Computed values

Calculations on gallium(III) nitride in P6<sub>3</sub>mc (hexagonal wurtzite, compressive loading parallel to [2-1-10], cell otherwise free to deform) with PBEsol (remark: not checked against measurements; in r2SCAN an instability sets in before the peak) yield an ideal compressive strength σ<sub>c</sub> (first local maximum in true stress) of 139.3 GPa and a compressive engineering strain at peak stress of 26 %.
Calculations on titanium disilicide in Fddd (C54 structure, axes b < a < c, in compression along [010], other stresses relaxed) with PBEsol (remark: not checked against measurements; in r2SCAN an instability sets in before the peak) yield an ideal compressive strength σ<sub>c</sub> (first local maximum in true stress) of 54.4 GPa and a compressive engineering strain at peak stress of 14.6 %.